Calculated properties

MoMn2Al2Si4 (C222) | r2SCAN | G 136.9 GPa | elastic modulus (E) 332 GPa
Al2 Ni1 Y1 (No. 63) | derived from the RPA on formation and cohesion (on PBEsol's orbitals) | −ΔH$_{f}$ per unit mass (RPA) 1.262 kJ/g
As1 Be4 Zr3 (No. 166) | r²SCAN+rVV10 | volume per atom 15.1 Å³/atom
Hf$_{2}$BTe MAX phase | r2SCAN | formation energy -0.86 eV atom⁻¹
Gd2 Os9 Ta9 (No. 87) | r2SCAN | largest local moment 7.04 μ_B | magnetisation μ$_{0M}$ 0.47 T | Fermi-level spin polarization magnitude 16 % | E(lowest non-FM order) − E(FM) 1 meV per magnetic atom
BiCdWO4(AsO4) (I-4), pair: Bi Cd | a learned potential, in random cells that it relaxed and DFT didn't | MLIP ordering energy (MLIP-relaxed cells, no DFT relaxation) 4 meV/atom
Ag1 Ba1 F1 Te1 (No. 129) | r²SCANh | total magnetic moment per atom 0.00 μ_B/atom
FeNiB2 (I41md) | r2SCAN | density 7.05 g/cm^3 | decomposition energy (negative if stable) 9 meV/atom | atomisation energy per atom 5.68 eV atom⁻¹ | density of states at the Fermi level 0.40 per eV per atom
Ta5 V16 Zr3 (No. 156), non-spin-polarized | r2SCAN | bulk modulus 181 GPa
cristobalite-type PON (No. 24) | HSE06 | computed E$_{g}$^dir 7.25 eV
Bi2 I2 Lu1 O4 Tl1 (No. 123) | r²SCAN+rVV10 | total magnetic moment per atom 0.00 μ_B/atom
Fe1 K1 S2 (No. 167) | r2SCAN | total magnetic moment per atom 0.00 μ_B/atom
Au1 F1 La2 N2 (No. 10) | r2SCAN | density 7.33 g/cm^3 | atomisation energy per atom 5.04 eV atom⁻¹ | density of states at the Fermi level 0.05 per eV per atom
K1 Mn2 Na1 O4 (No. 6) | r²SCAN+U+rVV10 | largest local moment 3.32 μ_B | magnetisation μ$_{0M}$ 0.00 T | E(lowest non-FM order) − E(FM) -58 meV per magnetic atom
As2 Hf1 O7 (No. 148) | HSE06 | total magnetic moment per atom 0.00 μ_B/atom
O6 Si1 Te1 Tl2 (No. 163) | r²SCAN+rVV10 | G 31 GPa | elastic modulus (E) 76 GPa
O6 Pb2 W1 Zn1 (No. 225) | r2SCAN | density 9.87 g/cm^3 | decomposition energy (negative if stable) 61 meV/atom | atomisation energy per atom 4.98 eV atom⁻¹
Ge1 La1 Pd1 (No. 194) | PBE | formation energy -0.92 eV atom⁻¹
Na2RuIrO6 (P21/c) | r²SCAN+rVV10 | formation energy -1.29 eV atom⁻¹
Cu2 O3 Zn1 (No. 22) | r²SCAN+rVV10 | volume per atom 11.0 Å³/atom
Sr2SBr2 (P63mc) | r2SCAN | formation energy -2.40 eV atom⁻¹
Ac3 Ag1 Hf1 S7 (No. 173) | HSE06 | computed E$_{g}$^dir 3.24 eV | density 6.42 g/cm^3 | decomposition energy (negative if stable) 28 meV/atom
antiperovskite Sc$_{3}$SnC | r2SCAN | density 4.77 g/cm^3 | atomisation energy per atom 5.49 eV atom⁻¹ | density of states at the Fermi level 0.51 per eV per atom
LaRh2Sn2 (P4/nmm) | PBE | density 8.70 g/cm^3 | decomposition energy (negative if stable) -27 meV/atom | atomisation energy per atom 5.14 eV atom⁻¹ | density of states at the Fermi level 0.70 per eV per atom
Be6 F17 K3 Li2 (No. 146) | r²SCAN+rVV10 | volume per atom 11.8 Å³/atom
Ga6 Mg2 Sr3 Zn4 (No. 139) | r2SCAN | volume per atom 21.4 Å³/atom
Ca1 Na2 O2 (No. 9) | DD-r²SCANH | computed electronic band gap 5.64 eV
Al2 Ge2 K1 (No. 139) | r2SCAN | volume per atom 24.5 Å³/atom
ThSbN (P4/nmm), compare: mixture | BEEF-vdW | E$_{f}$ (BEEF-vdW) -1.256 eV atom⁻¹ | BEEF-vdW ensemble spread in E$_{form}$ 0.165 eV atom⁻¹ | ensemble error estimate for the energy with respect to the mixture of competing phases 17 meV/atom | fraction of ensemble samples in which its formation from the competing phases is energetically favourable 61 %
ZrNbSi (P-62m) | r2SCAN | formation energy -0.71 eV atom⁻¹
Al1 C1 Ni2 Ta3 (No. 227) | r2SCAN (remark: the magnetic order is undecided) | total magnetic moment per atom 0.16 μ_B/atom
ZrS3 (P21/m) | HSEsol | computed electronic band gap 1.85 eV; vs measured: optical gap 2.17 eV (monoclinic, single crystal, optical transmission)